Compound, Theory, d_min(adatom–Ir) at the saddle point of the lowest-energy hopping path [angstrom], Height above the topmost atom of the clean surface at the saddle point of the lowest-barrier hop [angstrom], net atomic charge from Bader analysis at the saddle of the easiest hop [e], Unsigned Hirshfeld spin moment of the adatom in the transition state for the easiest hop [μB]
single gold adatom on iridium (111) subjected to 1.5% in-plane biaxial compression, r2SCAN+rVV10, 2.61, 2.23, -0.06, 0.00